Computed values

Compound & Symmetry & Case & Functional & Remark & Result \\
\hline
Hf(NMe2)4 adsorbed on Ge(111), with one Cl on each top Ge atom & - & coverage 0.80 per nm², intact & HSE06-D3//r²SCAN+rVV10 & not checked against measurements; the gap nearly closes, so it's sensitive to the cell and method & E$_{ad}$ (negative values indicate attraction to the surface) -0.62 eV \\
ZrSi$_2$ & Cmcm & interstitial chlorine (Cl$_\text{i}$) diffusion, ground state Cl on an Si site with that Si atom ejected, highest saddle for diffusion in the (010) plane, Cl coordinated by 2 Zr and 8 Si, host Si relaxed off lattice sites & r2SCAN & - & d$_{min}$(Cl-Zr) 2.56 Å; d$_{min}$(Cl-Si) 2.73 Å; distance from Cl to the nearest ideal Si lattice site (vacant) 1.04 Å \\
rhenium impurity at the CSL Σ3 (112)[1$\bar{1}$0] symmetric tilt boundary in face-centred cubic copper & - & solute concentration at the boundary of 1 atom/0.63 nm² & r2SCAN & only its sign was checked against measurements & Rice-Wang change in work of separation per solute atom, solute at its most stable site on either fracture surface (negative if embrittling) 0.11 eV; ΔW$_{sep}$ (solute at its lowest-energy fracture-surface site) 0.03 J m⁻² \\
the reaction HBr* → Br* + H* on Si-terminated Mo3Si(110) precovered with 7.4 Br per nm² & - & 1.35 nm² cell & rev-vdW-DF2 & the layer rearranges into a higher form than its reference, and a lower one may exist & transition-state Br–H bond length for the bond being broken 1.73 Å; imaginary frequency of the transition state (magnitude, rigid slab) 762 cm^-1; q$_{Bader}$(ads) at the TS -0.36 e; zero-point vibrational energy correction to the forward reaction barrier -0.08 eV \\
V$_2$AlC & P6$_3$/mmc & nickel diffusion by exchange with a vacancy, Al-site substitutional–vacancy pair, vacancy also on the Al site & PBEsol on r²SCAN geometries & the same calculation in r2SCAN missed its lab check; diffusion in real samples may be far faster & activation energy of diffusion with equilibrium vacancies, referenced to bulk Al 3.92 eV \\
alpha-Al$_2$O$_3$ & - & technetium-on-aluminum substitution (Tc$_\text{Al}$), charge +2, spin 1, about C1 symmetry, nucleus: O with 3 Al at 1.91 to 2.07 Å and 1 Tc at 1.99 Å, 1.99 Å from the atom with the most spin & HSE06 & - & smallest-magnitude principal value of the ¹⁷O hyperfine tensor 1.47 MHz; intermediate-magnitude principal value of the ¹⁷O hyperfine tensor 2.43 MHz; ¹⁷O principal hyperfine coupling constant (largest in magnitude) -8.42 MHz; A$_{iso}$^core(¹⁷O) 1.67 MHz \\
gas-phase reaction Hf(CH3O)3Cp + SiH(OSiH3)3 → Hf(Si(OSiH3)3)(CH3O)3 + CpH & - & second reactant: a molecular model of a hydride; surface modeled: silica & transition-state theory with Eckart tunneling on ωB97M-V//ωB97X-D3(BJ) & not checked against measurements; another of the model's groups binds in the highest saddle, which may lie too low & high-pressure-limit log₁₀(reaction efficiency per collision) at 100 °C -40.4; high-pressure-limit log₁₀(reaction efficiency per collision) at 200 °C -33.4; high-pressure-limit log₁₀(reaction efficiency per collision) at 300 °C -28.8; high-pressure-limit log₁₀(reaction efficiency per collision) at 400 °C -25.5 \\
interstitial O near the interface of SiO2 on Si(110) & - & 4.8 Å into the amorphous SiO2 from interface 1, bonded to 2 Si at charge 0, bonded to 2 Si at charge -2, Fermi level at the VBM of Si, against O2 molecules & HSE06 & one site in one model; the defect moves or rebonds away from this site; not checked against measurements & E$_{form}$(q = 0) 1.29 eV \\
amorphous In-Zn-O with In:Zn = 1:3 & - & O atom (bonded to 4 Zn at 1.93 to 1.99 Å), defect-free, melt-quenched sample 6 & HSE06 on r²SCAN geometries & such values missed their lab check; a learned potential made the glass & ¹⁷O NMR quadrupolar coupling parameter C_Q -1.75 MHz \\
Si & Fd$\bar{3}$m & Si-site Ni at a full 60° dislocation, Burgers vector 1/2⟨110⟩, line along ⟨110⟩, glide plane (111), core structure: glide set, with a 5/7 ring and its core atoms paired along the line, one defect per 15.4 Å of line & HSE06 on r²SCAN geometries & not checked against measurements & lowest-formation-energy charge state in the dislocation core, E$_F$ at midgap 0.00 e; stable q (bulk site, E$_F$ − E$_V$ = E$_g$/2) -1 e; Fermi level above the bulk VBM at which the defect in the bulk changes between charge states +1 and 0 0.12 eV; Fermi level above the bulk VBM at which the defect in the bulk changes between charge states 0 and -1 0.57 eV; Fermi level above the bulk VBM at which the defect in the bulk changes between charge states -1 and -2 1.09 eV \\
m-ZrO$_2$ & - & chlorine-on-oxygen substitution neighboring a vacancy on the zirconium sublattice (Cl$_\text{O}$–V$_\text{Zr}$), charge -1, at a 3-fold site of O, C1 symmetry, atom: the defect's Cl, with 1 O and 2 Zr as neighbours & r2SCAN & - & on-site force constant along the stiffest axis (all other atoms fixed) 24.2 eV/Å²; self-force constant along the middle principal axis with the rest of the lattice frozen 5.07 eV/Å²; minimum principal value of the onsite force-constant tensor Φ$_{ii}$ (all other atoms clamped) 2.79 eV/Å² \\
bare (110) face of GaAs & - & intact adsorbed BF3, adsorbed at a surface density of 0.74 × 10¹⁴ per cm² & r²SCAN on r²SCAN+rVV10 geometries & - & ΔE$_{vac}$ (adsorbate-covered minus adsorbate-free surface) 0.39 eV \\
reaction Ru(Me-amd)2(CO)2* → Ru(Me-amd)(CO)2* + Me-amd* on Ru(0001) precovered with 4.4 C2H5 per nm² & - & 1.59 nm² cell, Me-amd: N,N'-dimethylacetamidinate & r²SCAN+rVV10//rev-vdW-DF2 & the same calculation in rev-vdW-DF2 missed its lab check on clean surfaces' barriers; the layer rearranges into a higher form than its reference, and a lower one may exist; the search may have missed a lower arrangement of the layer; the clean surface was searched harder than the layer; DFT didn't follow the whole path; it binds differently on the clean surface & coverage-induced shift of the transition-state energy from its clean-surface value, both relative to the gas phase 3.03 eV \\
Ga$_2$O$_3$ in the amorphous state & - & Ga atom (bonded to 5 O; to 6 O without the defect; 2.18 Å from the defect) at an O vacancy (charge 0; the missing O was bonded to 4 Ga; nearest metals Ga at 1.2 Å, Ga at 1.7 Å, Ga at 2.2 Å, Ga at 2.5 Å and Ga at 3.5 Å) & HSE06 on r²SCAN geometries & such values missed their lab check; a learned potential made the glass & ⁷¹Ga quadrupolar coupling constant C_Q -17.6 MHz \\
solid Cr(C8H10O2)(CO)3 (C8H10O2 has SMILES COc1cccc(OC)c1) & - & molecular crystal, space group Pnma, 8 formula units per primitive cell & r²SCAN-D4//rev-vdW-DF2 & the same calculation in rev-vdW-DF2 missed its lab check on differences between like compounds; melting and decomposition are ignored; this method overstates metal-organics' vapor pressures, on average over tenfold; the volume may be wrong, to judge by measurements & decimal logarithm of the saturated vapour pressure in Pa at 25 °C -3.1; decimal logarithm of the saturated vapour pressure in Pa at 100 °C 0.9; decimal logarithm of the saturated vapour pressure in Pa at 150 °C 2.7; decimal logarithm of the saturated vapour pressure in Pa at 200 °C 4.2; T$_{sub}$ at a vapor pressure of 1 Torr 405 K \\
ZrB$_2$ & P6/mmm & rhodium-on-zirconium substitution (Rh$_\text{Zr}$), rich limits from the elemental reference phases or the onset of spontaneous vacancy formation, neglecting secondary compound phases & PBEsol on r²SCAN geometries & not checked against measurements; may not be converged with the cell's size & heat of solution of bulk rhodium at the Zr-rich limit 4.79 eV; heat of solution of bulk rhodium at the B-rich limit 1.54 eV \\
HfSi2 & Cmcm & free-standing 1.09 nm thick (001) film, 6 atomic layers & PBEsol on rescaled r²SCAN geometries & not checked against measurements & energy ΔE above the bulk crystalline phase (T = 0 K) 0.312 eV per atom; excess energy per unit nominal surface area at 0 K 1.70 J m⁻² \\
ordered Ga$_{0.75}$Al$_{0.25}$P & P$\bar{4}$3m & gold-on-gallium substitution (Au$_\text{Ga}$), ordered alloy, at the chemical-potential limit that minimizes the defect formation energy, μ_Au = 0 eV and μ_Ga = -0.74 eV referenced to the elements & r²SCAN with HSE06 band edges & not checked against measurements & defect formation energy at the valence band maximum (q = +1) 1.73 eV; defect formation energy at the valence band maximum (q = 0) 1.90 eV; defect formation energy at the valence band maximum (q = -1) 2.66 eV; defect formation energy at the valence band maximum (q = -2) 3.93 eV; defect formation energy with E$_F$ halfway between the VBM and CBM 1.52 eV \\
lone W ad-atom on Nb(110) & - & - & r²SCAN+rVV10 & this method missed its lab check on metal adatoms & E$_{ads}$ (vs. isolated atom, negative = bound) -5.928 eV \\
OH-terminated α-cristobalite SiO$_2$(101), 4.9 single SiOH/nm² & - & reaction O-Sb(NMe2)2* + H2S → O-Sb(NMe2)(SH)* + HNMe2 (co-reactant's ligand exchange; following O-H* + Sb(NMe2)3 → O-Sb(NMe2)2* + HNMe2; the grafted Sb is bonded to one O of the surface), periodic surface cell, 1.63 nm² & transition-state theory on ωB97M-V//r²SCAN+rVV10 & r2SCAN+rVV10 missed its lab check on barriers & log10 of the rate constant in s⁻¹ from the adsorbed state at 300 °C 8.3; log10 of the rate constant in s⁻¹ from the adsorbed state at 400 °C 8.8 \\
adsorbed zinc cluster of 4 atoms on single-layer MoSe$_2$ & - & lowest-energy 3D or upright configuration & r²SCAN+rVV10 & - & minimum Zn–Zn distance within the cluster 2.58 Å; min. distance to a surface selenium atom 2.95 Å; cluster net charge from Bader analysis 0.22 e; net Hirshfeld spin moment of the cluster 0.0 Bohr magnetons; adhesion energy relative to the free cluster frozen in its supported geometry (positive = bound) 0.62 eV \\
bare (100) face of TiN & - & Si atom (bonded to 2 H, and to N of the surface) of intact adsorbed SiH2, adsorbed at a surface density of 0.86 × 10¹⁴ per cm² & r²SCAN+rVV10 & - & bond distance R(Si–H) 1.59 Å; Si–N bond length to the surface 1.81 Å; z coordinate relative to the highest non-hydrogen atom of the slab without adsorbate 1.8 Å \\
adsorbed 4-atom Al cluster on hydroxylated monoclinic-phase HfO$_2$($\bar{1}$11) carrying 2.3 terminal and 2.3 bridging OH per nm² & - & most stable configuration found, no reaction with the surface & r²SCAN+rVV10 & this method missed its lab check & E$_b$ = [n E$_{adatom}$/slab − E$_{cluster}$/slab − (n − 1) E$_{slab}$]/n 0.29 eV; per-atom energy with the bulk metal as zero 1.00 eV; cohesive energy per atom of the adsorbed cluster, including its bonding to the surface, vs. free atoms (positive = bound) 2.73 eV \\
intermediate 3 for the H$_2$F$_3$⁻-mediated scission of the Si–N bond in Si(NHSiH$_3$)$_2$(NH$_2$)–NHSiH$_3$ (model cluster for SiNₓ) in water & - & 3 further explicit waters, etchant at 1 mol/L, associative path; at this point: adduct & B3LYP-D4/C-PCM & - & Si(central)–N(leaving) bond length 1.844 Å; length of the new Si-F bond 1.743 Å; angle of the new bond relative to the bond to the leaving group 89 degrees \\
AlN(0001) with 0.75 ML F (relative to top-layer Al) and 1.0 HF nm⁻² adsorbed & - & removal of one surface atom as AlF3(g), 1.00 nm^2 surface supercell & r²SCAN+rVV10 & not checked against measurements; a rebuilt layer, which a real surface needn't reach; an upper bound; the polar slab has an unscreened field & lowest removal energy found among the sites, with any ligands supplied by the surface 6.20 eV \\
missing As atom with added H near the Al$_2$O$_3$-on-Ga-terminated-GaAs(001) interface & - & 1.7 Å inside GaAs from interface 1, the cation-terminated top GaAs (001) surface capped by Al$_2$O$_3$ & HSE06 & one site in one model; a metastable level; the passivant doesn't stay bonded at the defect; includes a wider rearrangement of the stack; its depth differs with its charge; this method missed its lab check & defect transition level (+4/+3) above E$_V$ of GaAs 0.34 eV; defect transition level (+2/+1) above E$_V$ of GaAs 0.50 eV; defect transition level (+1/0) above E$_V$ of GaAs 0.20 eV \\
reaction IrCp(CO)* → Ir(CO)* + (Cp)* on Ir(211) & - & - & harmonic transition-state theory on RPBE//rev-vdW-DF2 & an adsorbate's ring lies on the surface, and has nearly left its metal; the barrier may be far too high, as the top wasn't joined to the reactant; no saddle, as the path falls straight to the products & log10 of the forward rate coefficient in s⁻¹ at 200 °C 9.7; log10 of the forward rate coefficient in s⁻¹ at 300 °C 10.3; log10 of the forward rate coefficient in s⁻¹ at 400 °C 10.7 \\
gaseous Hf(OSiH2OSiH2OSiH2(cyclo[CHCHCHCHCH]))CpCl2 & - & - & ωB97X-D3(BJ) & - & μ 3.41 D \\
orthorhombic Hf0.5Zr0.5O2 between TiN(111) electrodes with 5.6 more O per nm² & - & Hf atom (bonded to 6 O at 2.00 to 2.28 Å; 2.1 Å from the defect's centre; 2.8 Å into the orthorhombic Hf0.5Zr0.5O2 from the electrode's outer plane that the polarization points towards) at an O vacancy (3.9 Å into the orthorhombic Hf0.5Zr0.5O2 from the electrode's outer plane that the polarization points towards) in a stack & LAK ΔSCF on r²SCAN geometries & atoms' shifts narrowly missed their lab check; one small model of the interface; the oxide has a head-to-head domain wall; without the defect, a final state screened by an electron from the metal, up to 1 eV under the poorly screened one; a final state screened by an electron from the metal, up to 1 eV under the poorly screened one; the frozen core made Hf's shifts 21% too large in test molecules & Hf 4f core-level shift relative to the same atom in the defect-free structure -0.61 eV \\
4H-SiC & P6$_3$mc & nitrogen-on-carbon substitution neighboring a vacancy on the carbon sublattice (N$_\text{C}$–V$_\text{C}$), on a hexagonal C lattice site and a quasi-cubic C lattice site, respectively, total spin moment 1 μB in the 0 charge state and 0 μB in the -1 charge state & HISS & such values missed their lab check & E$_{rel}$ (q = 0, from the q = -1 geometry) 0.55 eV; electron–phonon coupling strength (Huang–Rhys factor) in charge state 0, from the geometry of charge state -1 11; ħω_eff, charge state q = 0, along the 0/-1 configuration coordinate 47 meV; E$_{rel}$ (q = -1, from the q = 0 geometry) 0.59 eV; electron–phonon coupling strength (Huang–Rhys factor) in charge state -1, from the geometry of charge state 0 10; ħω_eff, charge state q = -1, along the 0/-1 configuration coordinate 52 meV \\
amorphous In-Zn oxide (In:Zn = 1:1) & - & O atom (bonded to 4 In at 2.18 to 2.25 Å), defect-free, quenched sample 5 & r2SCAN & such values missed their lab check; a learned potential made the glass & ¹⁷O NMR quadrupolar coupling parameter C_Q -2.39 MHz; quadrupole asymmetry parameter η 0.39 \\
hexagonal La2O3 & P-3m1 & Al on La's site next to Sr on La's site, charge -1, C1 but nearly Cs symmetry, local vibrational mode: the 2nd highest of 4, mostly of atoms other than the defect's Al & r2SCAN & its lab check passed, but had no case like this & Δω$_{harm}$ (¹⁶O → ¹⁸O at an O site 1.80 Å from the defect Al) -15.8 cm^-1 \\